CaMgSe4Zn2 [Imm2, No. 44] | HSE06 | heat of formation: -1.19 eV per atom
Ga3IrScSn2Y2 [Amm2, No. 38] | PBEsol | heat of formation: -0.74 eV per atom